Calculated properties

Compound, Space group, System, Functional, Remark, Result, experimental value
Sr4Zr2SnPbO12, "P4/m, tetragonal", -, DFT (PBEsol), doubtful: it includes the strain energy of another functional's geometry, ΔE_f -2.74 eV/atom, -
CoNiSi4, C2/m, "(100) surface, 18.6 Å film", DFT (PBE), -, D(E) averaged from about 0.2 eV below to about 0.2 eV above E_F 0.208 states/eV per atom, -
lanthanum nickel tin hydride LaNiSnH2, "P63/mmc, hexagonal", -, MACE-MPA-0 (machine-learned potential), -, ΔE_f -0.63 eV/atom, -
Hf7ZrC8, P4/mmm, "S substituting for C (site 1 of 4), 6.25% S", DFT (PBE), -, lattice parameter a 4.691 Å; unit-cell edge length c 9.381 Å; average distance from the dopant site to its 6 nearest neighbors 2.471 Å; per-atom volume change ΔV/V_0 2.358 %, -
rhombohedral aluminium carbide, -, "neutral C vacancy (6-fold site), 49-atom cell, C-rich", SevenNet-0+D3(BJ) (machine-learned potential), -, E_form 2.17 eV, -
Ni2Cu2Al3 intermetallic, "C2/m, monoclinic", "(001)-oriented surface, 17.6 Å film", EAM (force field), -, E_surf 1.71 J/m^2, -
NbWS3Se, "P3m1, trigonal", "neutral S vacancy (site 1 of 3), 24-atom cell, from the pure elements", PBE+D3(BJ), -, E_form 3.83 eV, -
Sc3GaN4, I4/mmm, "(100) surface, 11.2 Å film", DFT-LDA, doubtful: it includes the strain energy of another functional's geometry, E_surf 1.38 J/m^2, -
Na3CaYSe4, P-43m, -, HSE06 hybrid DFT, -, calculated largest gap near E_F 3.480 eV; calculated gap between the highest occupied and lowest unoccupied levels 3.480 eV, -
hexagonal La2O3, P-3m1, "(10-11) surface, 11.8 Å film", HSE06@PBE, -, conduction band minimum below the vacuum level 0.98 eV, La2O3 (P-3m1): electron affinity = 1.9 eV
calcium magnesium fluoride CaMgF4, "I41md, tetragonal", -, DFT-LDA, -, atomic volume 12.9 Å³/atom, -
orthorhombic calcium dichloride, "Pnnm, orthorhombic", "Te-on-Cl substitution, 1 in 16", rSCAN, doubtful: it includes the strain energy of another functional's geometry, substitutional energy 3.61 eV, -
HfTiTeSe3, -, freestanding sheet, DFT (PBE), doubtful, electron work function 5.12 eV, -
InAl4 intermetallic, "I4/mmm, tetragonal", "(110)-oriented surface, 8.5 Å film", DFT (PBE), -, E_surf 0.65 J/m^2, -
TiSi (titanium monosilicide), "Cmmm, orthorhombic", "(100)-oriented surface, 3.6 Å film", DFT (PBE), -, E_surf 1.63 J/m^2, -
LiCuBr2, Pmn21, "(100) surface, 6.0 Å film", HSEsol, -, calculated smallest direct gap 3.926 eV, -